ordered In0.4Ga0.2Al0.4As (R3m, #160), (11-20) plane strained biaxially by -2%
functional: PBEsol
(11-20) out-of-plane strain: 1.457 %

YLuO3 (P3m1), -1% biaxial strain in the (11-20) plane
functional: PBE
(11-20) out-of-plane strain: 0.976 %